compound  system  functional  remark  Rh 3d5/2 binding energy (referenced to the Fermi level, calibrated to one measured line) [eV]  Rh 3d5/2 CLS relative to the substrate component [eV]  initial-state part of BE(Rh 3d5/2) − BE(substrate Rh 3d5/2) [eV]  final-state relaxation term in BE(Rh 3d5/2) − BE(substrate Rh 3d5/2) [eV]
bare Rh(111)  surface Rh atom (bonded to 9 Rh, and to O and Ru of the adsorbate; 0.1 Å above the adsorbate-free surface's top heavy atom) beside reacted RuO4 (split into O3Ru (on Rh) and O (on Rh)), coverage 1.01 per nm²  r²SCAN ΔSCF on r²SCAN+rVV10 geometries  its lab check passed, but had no case like this; other products may be lower  307.21  -0.01  -0.11  0.10